Relaxed structures from a DFT study of CH3CH2OH adsorbed on Ru(0001) precovered with 1.9 (MeCp) per nm²

They can include metastable forms and reference structures, such as a clean host or a free molecule. Learned potentials proposed many of the starting structures, and made any amorphous part.

A slab (C20H27ORu100), relaxed in rev-vdW-DF2 with the first 50 atoms held:
148
Lattice="13.5531 0 0 -6.7765 11.7373 0 0 0 25" pbc="T T F"
Ru 0 1.565 6
Ru 2.711 1.565 6
Ru 5.421 1.565 6
Ru 8.132 1.565 6
Ru 10.842 1.565 6
Ru -1.355 3.912 6
Ru 1.355 3.912 6
Ru 4.066 3.912 6
Ru 6.777 3.912 6
Ru 9.487 3.912 6
Ru -2.711 6.26 6
Ru 0 6.26 6
Ru 2.711 6.26 6
Ru 5.421 6.26 6
Ru 8.132 6.26 6
Ru -4.066 8.607 6
Ru -1.355 8.607 6
Ru 1.355 8.607 6
Ru 4.066 8.607 6
Ru 6.776 8.607 6
Ru -5.421 10.955 6
Ru -2.711 10.955 6
Ru 0 10.955 6
Ru 2.711 10.955 6
Ru 5.421 10.955 6
Ru 1.355 0.782 8.138
Ru 4.066 0.782 8.138
Ru 6.777 0.782 8.138
Ru 9.487 0.782 8.138
Ru 12.198 0.782 8.138
Ru 0 3.13 8.138
Ru 2.711 3.13 8.138
Ru 5.421 3.13 8.138
Ru 8.132 3.13 8.138
Ru 10.843 3.13 8.138
Ru -1.355 5.477 8.138
Ru 1.355 5.477 8.138
Ru 4.066 5.477 8.138
Ru 6.777 5.477 8.138
Ru 9.487 5.477 8.138
Ru -2.711 7.825 8.138
Ru 0 7.825 8.138
Ru 2.711 7.825 8.138
Ru 5.421 7.825 8.138
Ru 8.132 7.825 8.138
Ru -4.066 10.172 8.138
Ru -1.355 10.172 8.138
Ru 1.355 10.172 8.138
Ru 4.066 10.172 8.138
Ru 6.777 10.172 8.138
Ru 10.845 1.562 10.237
Ru 0.005 1.565 10.277
Ru 2.716 1.565 10.267
Ru 5.416 1.571 10.261
Ru 8.134 1.571 10.266
Ru -1.363 3.919 10.282
Ru 1.366 3.912 10.262
Ru 4.061 3.905 10.268
Ru 6.774 3.911 10.28
Ru 9.476 3.912 10.272
Ru -2.72 6.267 10.287
Ru -0.007 6.271 10.275
Ru 2.704 6.257 10.273
Ru 5.418 6.261 10.284
Ru 8.129 6.263 10.265
Ru -4.071 8.613 10.26
Ru -1.36 8.611 10.26
Ru 1.356 8.614 10.26
Ru 4.07 8.605 10.286
Ru 6.773 8.606 10.263
Ru -2.707 10.947 10.275
Ru 5.417 10.946 10.284
Ru -5.421 10.954 10.289
Ru 0.006 10.957 10.275
Ru 2.713 10.953 10.3
Ru 1.368 0.744 12.327
Ru 4.082 0.791 12.323
Ru 6.746 0.819 12.317
Ru 12.229 0.76 12.32
Ru 0 3.113 12.339
Ru 5.408 3.125 12.324
Ru -1.388 5.484 12.314
Ru 4.097 5.494 12.318
Ru 6.756 5.494 12.328
Ru 9.465 5.507 12.322
Ru 2.722 7.813 12.321
Ru 5.435 7.807 12.334
Ru 8.108 7.817 12.333
Ru -4.109 10.175 12.33
Ru 1.366 10.165 12.332
Ru 6.795 10.172 12.332
Ru 9.473 0.78 12.36
Ru 10.819 3.134 12.36
Ru 1.386 5.473 12.374
Ru -2.721 7.826 12.436
Ru -0.001 7.819 12.372
Ru 4.067 10.135 12.383
Ru -1.357 10.205 12.376
Ru 2.725 3.119 12.456
Ru 8.102 3.153 12.459
C 10.421 1.669 14.405
C 0.315 4.516 14.413
C -0.325 9.33 14.425
C 9.092 1.089 14.468
C 8.145 2.223 14.536
C 1.769 2.683 14.529
C 0.348 3.063 14.46
C 10.325 3.125 14.469
C 1.67 5.032 14.494
C -1.958 7.643 14.535
C -0.496 7.884 14.476
C -2.623 8.918 14.513
C -1.615 9.998 14.511
H 5.321 10.545 14.496
C 8.882 3.457 14.571
C 2.583 3.866 14.591
H 11.309 1.117 14.727
H -0.566 5.095 14.709
H 0.601 9.825 14.742
O 4.401 10.253 14.729
H 2.093 1.717 14.925
H 2.587 8.303 14.909
H -3.631 9.078 14.903
H 4.038 0.037 15.039
H 8.911 0.135 14.967
H 7.148 2.129 14.97
H -0.423 2.477 14.963
H 11.062 3.711 15.027
H 8.913 5.599 14.965
H 1.912 5.965 15.007
H -2.39 6.76 15.009
H 0.207 7.261 15.034
H 5.076 8.285 14.979
H 4.469 4.827 15.074
H 5.801 0.207 15.199
H 7.341 4.827 15.239
H 4.481 3.058 15.255
C 8.427 4.676 15.33
C -1.814 11.245 15.333
C 3.862 3.959 15.383
C 4.503 9.052 15.539
C 3.111 8.561 15.85
H 8.681 4.563 16.402
H 2.524 9.326 16.379
H -1.89 10.994 16.409
H 3.627 4.072 16.459
H 3.161 7.659 16.478
H 5.059 9.306 16.457

A slab (C20H27ORu100), relaxed in rev-vdW-DF2 with the first 50 atoms held:
148
Lattice="13.5531 0 0 -6.7765 11.7373 0 0 0 25" pbc="T T F"
Ru 0 1.565 6
Ru 2.711 1.565 6
Ru 5.421 1.565 6
Ru 8.132 1.565 6
Ru 10.842 1.565 6
Ru -1.355 3.912 6
Ru 1.355 3.912 6
Ru 4.066 3.912 6
Ru 6.777 3.912 6
Ru 9.487 3.912 6
Ru -2.711 6.26 6
Ru 0 6.26 6
Ru 2.711 6.26 6
Ru 5.421 6.26 6
Ru 8.132 6.26 6
Ru -4.066 8.607 6
Ru -1.355 8.607 6
Ru 1.355 8.607 6
Ru 4.066 8.607 6
Ru 6.776 8.607 6
Ru -5.421 10.955 6
Ru -2.711 10.955 6
Ru 0 10.955 6
Ru 2.711 10.955 6
Ru 5.421 10.955 6
Ru 1.355 0.782 8.138
Ru 4.066 0.782 8.138
Ru 6.777 0.782 8.138
Ru 9.487 0.782 8.138
Ru 12.198 0.782 8.138
Ru 0 3.13 8.138
Ru 2.711 3.13 8.138
Ru 5.421 3.13 8.138
Ru 8.132 3.13 8.138
Ru 10.843 3.13 8.138
Ru -1.355 5.477 8.138
Ru 1.355 5.477 8.138
Ru 4.066 5.477 8.138
Ru 6.777 5.477 8.138
Ru 9.487 5.477 8.138
Ru -2.711 7.825 8.138
Ru 0 7.825 8.138
Ru 2.711 7.825 8.138
Ru 5.421 7.825 8.138
Ru 8.132 7.825 8.138
Ru -4.066 10.172 8.138
Ru -1.355 10.172 8.138
Ru 1.355 10.172 8.138
Ru 4.066 10.172 8.138
Ru 6.777 10.172 8.138
Ru -0.003 1.57 10.279
Ru 2.707 1.57 10.271
Ru 5.42 1.568 10.267
Ru 8.131 1.569 10.264
Ru 10.838 1.566 10.262
Ru -1.354 3.906 10.282
Ru 1.353 3.908 10.26
Ru 4.065 3.92 10.273
Ru 6.779 3.914 10.275
Ru 9.479 3.906 10.288
Ru 8.13 6.249 10.259
Ru -2.716 6.255 10.286
Ru 0 6.255 10.264
Ru 2.716 6.263 10.268
Ru 5.425 6.262 10.279
Ru -4.068 8.612 10.259
Ru -1.369 8.607 10.281
Ru 1.356 8.607 10.275
Ru 4.065 8.607 10.288
Ru 6.781 8.608 10.267
Ru 2.71 10.948 10.272
Ru -5.417 10.952 10.276
Ru -2.711 10.957 10.258
Ru 0.005 10.952 10.281
Ru 5.418 10.955 10.287
Ru 1.355 0.756 12.319
Ru 4.054 0.781 12.317
Ru 12.216 0.785 12.325
Ru 5.409 3.144 12.318
Ru 10.859 3.146 12.324
Ru 9.494 5.445 12.341
Ru -1.373 5.462 12.323
Ru 1.347 5.505 12.348
Ru 4.115 5.506 12.341
Ru 6.754 5.484 12.329
Ru 0.012 7.848 12.319
Ru 2.705 7.843 12.33
Ru 5.411 7.803 12.325
Ru 1.35 10.12 12.333
Ru -1.349 10.186 12.319
Ru 6.763 10.209 12.318
Ru 6.751 0.789 12.352
Ru 9.5 0.789 12.371
Ru 2.712 3.107 12.374
Ru -2.693 7.816 12.373
Ru 8.108 7.829 12.367
Ru 4.081 10.151 12.375
Ru 0.001 3.118 12.469
Ru 8.129 3.133 12.455
Ru -4.056 10.183 12.452
C 8.342 0.312 14.43
C 2.457 4.553 14.423
C -3.994 7.352 14.427
C 7.061 1.014 14.475
C 9.414 1.274 14.504
C 2.25 3.119 14.501
C 0.148 4.174 14.546
C 1.172 5.23 14.472
C -2.783 8.156 14.511
C 8.379 8.201 14.48
C -4.68 9.593 14.541
C -3.243 9.564 14.528
H 5.217 10.688 14.505
C 7.364 2.454 14.594
C 8.787 2.611 14.578
C 0.787 2.888 14.602
H 3.397 5.043 14.707
H 9.543 6.298 14.732
O 4.336 10.296 14.737
H 1.684 11 14.721
H 5.39 3.338 14.826
H 5.103 8.354 14.901
H 6.201 0.586 15.001
H 10.374 1.047 14.967
H 2.956 2.459 15.012
H 9.296 3.472 15.018
H -0.85 4.35 14.955
H 1.045 6.2 14.957
H 7.473 7.884 15.001
H -0.683 8.268 15.038
H 2.611 8.292 15.019
H -5.262 10.398 14.99
H -2.623 10.358 14.95
H 0.686 0.778 15.088
H 6.734 4.431 15.23
H -1.402 6.646 15.198
H -0.843 1.655 15.318
C 6.402 3.384 15.276
C -1.597 7.721 15.332
C 0.251 1.738 15.412
C 4.548 9.091 15.519
C 3.204 8.535 15.921
H 6.294 3.087 16.338
H -1.777 7.907 16.408
H 5.162 9.353 16.398
H 0.501 1.884 16.48
H 3.337 7.613 16.506
H 2.636 9.259 16.525

A slab (C20H27ORu100), relaxed in rev-vdW-DF2 with the first 50 atoms held:
148
Lattice="13.5531 0 0 -6.7765 11.7373 0 0 0 25" pbc="T T F"
Ru 0 1.565 6
Ru 2.711 1.565 6
Ru 5.421 1.565 6
Ru 8.132 1.565 6
Ru 10.842 1.565 6
Ru -1.355 3.912 6
Ru 1.355 3.912 6
Ru 4.066 3.912 6
Ru 6.777 3.912 6
Ru 9.487 3.912 6
Ru -2.711 6.26 6
Ru 0 6.26 6
Ru 2.711 6.26 6
Ru 5.421 6.26 6
Ru 8.132 6.26 6
Ru -4.066 8.607 6
Ru -1.355 8.607 6
Ru 1.355 8.607 6
Ru 4.066 8.607 6
Ru 6.776 8.607 6
Ru -5.421 10.955 6
Ru -2.711 10.955 6
Ru 0 10.955 6
Ru 2.711 10.955 6
Ru 5.421 10.955 6
Ru 1.355 0.782 8.138
Ru 4.066 0.782 8.138
Ru 6.777 0.782 8.138
Ru 9.487 0.782 8.138
Ru 12.198 0.782 8.138
Ru 0 3.13 8.138
Ru 2.711 3.13 8.138
Ru 5.421 3.13 8.138
Ru 8.132 3.13 8.138
Ru 10.843 3.13 8.138
Ru -1.355 5.477 8.138
Ru 1.355 5.477 8.138
Ru 4.066 5.477 8.138
Ru 6.777 5.477 8.138
Ru 9.487 5.477 8.138
Ru -2.711 7.825 8.138
Ru 0 7.825 8.138
Ru 2.711 7.825 8.138
Ru 5.421 7.825 8.138
Ru 8.132 7.825 8.138
Ru -4.066 10.172 8.138
Ru -1.355 10.172 8.138
Ru 1.355 10.172 8.138
Ru 4.066 10.172 8.138
Ru 6.777 10.172 8.138
Ru 10.845 1.565 10.238
Ru -4.075 8.611 10.243
Ru 0.004 1.571 10.284
Ru 2.718 1.567 10.266
Ru 5.417 1.568 10.271
Ru 8.133 1.57 10.27
Ru -1.358 3.919 10.272
Ru 1.366 3.915 10.26
Ru 4.062 3.91 10.27
Ru 6.777 3.913 10.279
Ru 9.476 3.91 10.265
Ru -2.715 6.259 10.284
Ru -0.005 6.266 10.271
Ru 2.709 6.255 10.274
Ru 5.419 6.261 10.281
Ru 8.125 6.261 10.269
Ru -1.357 8.615 10.263
Ru 1.35 8.613 10.27
Ru 4.069 8.607 10.282
Ru 6.772 8.611 10.263
Ru -2.708 10.949 10.279
Ru 5.418 10.948 10.286
Ru -5.42 10.957 10.281
Ru 0 10.954 10.283
Ru 2.712 10.954 10.29
Ru 1.35 0.765 12.318
Ru 4.088 0.806 12.32
Ru 6.76 0.801 12.314
Ru 12.228 0.759 12.321
Ru 0.002 3.121 12.348
Ru 5.411 3.127 12.324
Ru 10.824 3.137 12.345
Ru -1.37 5.492 12.32
Ru 4.103 5.496 12.321
Ru 6.758 5.498 12.328
Ru 9.479 5.492 12.316
Ru 0.027 7.841 12.329
Ru 2.7 7.828 12.319
Ru 5.443 7.812 12.332
Ru 8.093 7.815 12.332
Ru 1.362 10.144 12.322
Ru 6.77 10.18 12.328
Ru 9.477 0.777 12.371
Ru 1.38 5.492 12.372
Ru -2.712 7.818 12.351
Ru 4.063 10.136 12.383
Ru -4.07 10.178 12.391
Ru 2.723 3.128 12.467
Ru 8.103 3.147 12.456
Ru -1.328 10.189 12.473
C 10.378 1.564 14.416
C 0.252 4.484 14.412
C -3.753 8.843 14.423
C 9.017 1.081 14.48
C 8.141 2.272 14.544
C 1.812 2.737 14.55
C 0.369 3.036 14.469
C 10.376 3.028 14.456
C 1.576 5.079 14.492
C -2.474 8.143 14.462
C -1.434 9.187 14.53
H 5.315 10.094 14.548
C -3.523 10.274 14.5
C 8.96 3.451 14.562
C 2.552 3.968 14.597
C -2.055 10.484 14.592
H 11.227 0.954 14.74
H -0.657 5.025 14.703
H -4.694 8.376 14.733
O 4.348 10.177 14.743
H 8.757 0.13 14.947
H 9.133 5.597 14.88
H -0.444 8.991 14.949
H 2.189 1.805 14.978
H 7.144 2.245 14.986
H -0.373 2.404 14.961
H 11.142 3.568 15.022
H 4.389 5.046 15.026
H 1.748 6.027 15.009
H -2.362 7.19 14.986
H 4.061 8.12 15.004
H -4.222 10.938 15.016
H 4.888 0.862 15.053
H 1.867 9.326 15.104
H 7.517 4.935 15.213
H 4.503 3.288 15.255
C 8.594 4.718 15.285
H -0.398 11.664 15.322
C 3.833 4.154 15.365
C -1.495 11.627 15.395
C 3.945 9.059 15.581
C 2.509 9.266 16.001
H 3.605 4.287 16.441
H 8.869 4.628 16.354
H 4.62 9.024 16.453
H -1.767 11.505 16.462
H 2.168 8.415 16.61
H 2.393 10.187 16.591
